cubic CsSrF₃ (cesium strontium fluoride) [Im3̄] by DFT-HSE06 => computed band-gap energy 8.4 eV
monoclinic PON (phosphorus oxynitride) [Cc] by DFT-HSE06 => computed smallest valence-to-conduction band separation at the same k-point 7.22 eV, crystal density 2.64 g/cm3, decomposition energy ΔEd (compound minus competing phases) -53 meV atom⁻¹
MnPCl7 [P63] by r2SCAN+U => crystal density 2.21 g/cm3
Zr5MnGa3 [P63/mcm], double counting: fixed, kelvin: 600 by PBEsol+DMFT at 600 K with a fixed double counting, paramagnetic => energy gap from paramagnetic DMFT 0.0 eV, largest long-lived local moment along one axis in paramagnetic DMFT 3.8 μB, largest DMFT instantaneous local moment m_inst along the spin quantisation axis 3.91 μB
Co3F7 [P-1] by r2SCAN+U => V/N 13 Å^3/atom
hexagonal CaHgSn [P6₃mc] by DFT-r2SCAN => crystal density 7.56 g/cm3, decomposition energy ΔEd (compound minus competing phases) -43 meV atom⁻¹, E_coh 2.54 eV/atom, electronic density of states at the Fermi level N(EF) 0.12 per eV per atom
hexagonal AuCNaO₃ [P6₃/mcm] by DFT-r2SCAN => magnetic moment 0.0 μB/atom
BaLa2ThO6 [P21/m] by DFT-r2SCAN => crystal density 7.47 g/cm3, E_coh 6.86 eV/atom
cubic NaFeO₂ (sodium ferrite) [Fd3̄m] by r2SCAN+U => crystal density 4.40 g/cm3; vs experiment: NaFeO2 (phase not stated): density 4.05 g/cm³
orthorhombic F₈PdSn [Imm2] by DFT-r2SCAN => crystal density 4.85 g/cm3, decomposition energy ΔEd (compound minus competing phases) 36 meV atom⁻¹, E_coh 3.40 eV/atom
monoclinic BrHSTl₂ [P2₁/m] by r2SCAN+rVV10 => V/N 26 Å^3/atom
trigonal Li₂Mg₄Ni₉P₃ [P3̄m1] by DFT-r2SCAN => crystal density 5.51 g/cm3, E_coh 3.93 eV/atom, electronic density of states at the Fermi level N(EF) 0.28 per eV per atom